Calculated properties

HSE06 predicts that monoclinic Ru2CuAl6 (#15) (-1.5% uniaxial strain along [010], other dimensions held) (remark: doubtful: the cells may differ in a second way, such as a distortion that only some of them made, so their differences needn't come from the stated change) has an electronic density of states near the Fermi level (within about 0.4 eV) of 0.348 states/eV per atom, a strain energy Es of -0.456 meV per atom and a tension-positive uniaxial stress of 0.856 GPa.
PET-MAD-S 1.6 (machine-learned potential) predicts that In5AuSb6 (C222) has a volume per atom of 33.8 Å^3/atom.
r²SCAN gives monoclinic NaPb2Fe2N3 (#15) a theoretical density of 6.498 g/cc, a mean nearest-neighbour (NN) spacing of 2.049 angstrom, an a of 6.361 angstrom, a unit-cell parameter b of 13.04 angstrom, a length of lattice vector c of 7.594 angstrom and an angle β between the conventional lattice vectors a and c of 106.4 °.
rVV10 gives monoclinic C2H6Cl2SO (#4) (at 6 GPa) a minimum optical phonon frequency ω_min at the Γ point (imaginary modes negative) of 63.69 cm^-1.